DFT results

Compound	Space group	Case	experimental value	Functional	Remark	Result
Sc<sub>3</sub>Mg<sub>2</sub>SbS<sub>8</sub>	R-3m	-	-	HSE06	-	computed band gap 1.57 eV
BaSrMgIrO6	F-43m	-	-	r2SCAN	-	E<sub>f</sub> -2.31 eV atom⁻¹
orthorhombic CoMnGe	-	(100) face	-	r2SCAN	-	workfunction 3.95 eV
AgBr<sub>2</sub>	P4/nmm	(203) face	-	r2SCAN+rVV10	perhaps lowered by a distortion	γ<sub>surf</sub> 0.27 J m-2
Cu<sub>3</sub>AgO<sub>4</sub>	P4<sub>2</sub>/m	-	-	r2SCAN+U	-	V/N 10.9 A^3/atom
InMg<sub>2</sub>SbTe<sub>2</sub>	Pmn2<sub>1</sub>	(130) face	-	r2SCAN+rVV10	-	γ<sub>surf</sub> 0.60 J m-2
SnAl<sub>2</sub>ZnP<sub>4</sub>	I-42m	-	-	r2SCAN	-	magnetic moment 0.00 Bohr magnetons per atom
Sn<sub>9</sub>Ga	I-4	(310) face	-	r2SCAN	-	workfunction 4.39 eV
Cd<sub>7</sub>MgTe<sub>16</sub>	P-4	-	-	r2SCAN+rVV10	-	LTC in the direction of easiest heat flow at 300 K from the phonon Boltzmann equation at the r2SCAN level 1.28 W/(m K)
SnMg<sub>6</sub>Ca<sub>3</sub>GeSi<sub>3</sub>	P6<sub>3</sub>	-	-	r2SCAN	-	E<sub>f</sub> -0.41 eV atom⁻¹
Ga<sub>2</sub>InNi<sub>3</sub>	P6/mmm	-	-	r2SCAN	-	E<sub>f</sub> -0.34 eV atom⁻¹
Mg<sub>3</sub>Mn<sub>5</sub>O<sub>16</sub>B<sub>4</sub>	P1	-	-	PBEsol+DMFT at 600 K with no U on the anions, paramagnetic, at long wavelengths	-	long-wavelength index of refraction from dynamical mean-field theory 1.96
TaTi<sub>2</sub>Hf<sub>3</sub>N<sub>6</sub>	Cm	-	-	r2SCAN	-	modulus of rigidity (G) 159 GPa; E 399 GPa
Ti<sub>2</sub>GdTlO<sub>6</sub>	Cmc2<sub>1</sub>	-	-	HSE06, on the structure from r2SCAN	-	ε<sub>∞</sub> 5.18
Ag<sub>3</sub>PdH	P4/mmm	-	-	r2SCAN	-	Fermi velocity (RMS average) 11.16 10⁵ m/s; plasma frequency along the a axis 7.08 eV; plasma energy along the b direction 7.08 eV; ω<sub>p</sub>,c 6.73 eV
V<sub>2</sub>CaO<sub>4</sub>	P2/c	-	-	r2SCAN+U	-	modulus of rigidity (G) 67 GPa; E 171 GPa
NbTa<sub>3</sub>CaSrSi<sub>8</sub>O<sub>28</sub>	P1	-	-	at 0 K, r2SCAN	-	max. clamped EO coefficient r<sub>ij</sub> 46.87 pm/V; constant-strain EO figure of merit n³r in the most favorable direction 284.3 pm/V; highest ratio of constant-strain n³r to relative permittivity along the field 10.47 pm/V
CsNiO2	P-1	-	-	r2SCAN+U	-	bulk elastic modulus 51 GPa
copper antimony ditelluride (CuSbTe<sub>2</sub>)	P3m1	-	-	r2SCAN+rVV10	-	modulus of rigidity (G) 24 GPa; E 62 GPa
Bi<sub>7</sub>Sc<sub>8</sub>Se	Fm-3m	-	-	r2SCAN	-	r2SCAN resistivity of a square wire of width 8 nm at 300 K 55.6 μΩ·cm
Li3MgBiSe	R3m	-	-	r2SCAN+rVV10	-	magnetic moment 0.00 Bohr magnetons per atom
InZn<sub>2</sub>AgSe<sub>4</sub>	I-4	-	-	HSE06	-	computed E<sub>g</sub> (direct) 1.44 eV
CrNbO4	P-421m	-	CrNbO4 (P42/mnm): static permittivity 22 (ceramic, at 4 GHz)	PBEsol+U	-	static ε<sub>r</sub> 45.7
BiCuS2	Pnma	-	formation enthalpy -138.2 kJ/mol (298 K, EMF)	r2SCAN+rVV10	-	E<sub>f</sub> -0.37 eV atom⁻¹
WCaN<sub>2</sub>	P6<sub>3</sub>/mmc	-	-	r2SCAN	-	mass per unit volume 9.32 g/cm^3; energy relative to the most stable decomposition products -80 meV per atom; cohesive energy (E<sub>coh</sub>) 6.00 eV atom⁻¹
Sc<sub>2</sub>SbBr<sub>2</sub>	P-3m1	-	-	r2SCAN, for the best-conducting or the mean polarisation	above a zero of ε1 at 1.22 eV that is too damped to count	lowest plasmon energy for the electric field along the most conductive direction or averaged over directions 10.57 eV
InScS<sub>2</sub>	R-3m	-	-	G0W0 from r2SCAN, with spin-orbit coupling where it matters, averaged at 300 K, over all directions	-	average effective mass of holes in one-shot GW 0.34 mₑ
ZnAlAsSe	R3m	temperature: 300	-	r2SCAN+rVV10	-	LTC in the direction of easiest heat flow at 300 K from the phonon Boltzmann equation at the r2SCAN level 20.44 W/(m K); κ<sub>L</sub> (avg., isotopically pure, 300 K, r2SCAN-BTE) 20.20 W/(m K); four-phonon scattering rate of heat-carrying phonons normalized to their total rate at 300 K (Boltzmann equation, r2SCAN functional) 12.9 %; thermal-conductivity-weighted median phonon mean free path at 300 K from r2SCAN BTE calculations 92.6 nm; lattice thermal conductivity along the a axis at 300 K from the Boltzmann transport equation with r2SCAN 20.44 W/(m K); phonon thermal conductivity along b at 300 K from r²SCAN Boltzmann transport calculations 20.44 W/(m K)
Bi<sub>3</sub>As	R-3m	-	-	r2SCAN+rVV10	-	computed band gap 0.00 eV
Pb<sub>2</sub>Ge<sub>3</sub>Te<sub>5</sub>	R3m	-	-	r2SCAN+rVV10	-	magnetic moment 0.00 Bohr magnetons per atom
MoTeSe	P-3m1	-	-	HSE06	-	computed E<sub>g</sub> (direct) 1.63 eV
InTl<sub>3</sub>Sb<sub>2</sub>Te<sub>2</sub>Se<sub>4</sub>	P-3m1	-	-	r2SCAN	-	modulus of rigidity (G) 19 GPa; E 50 GPa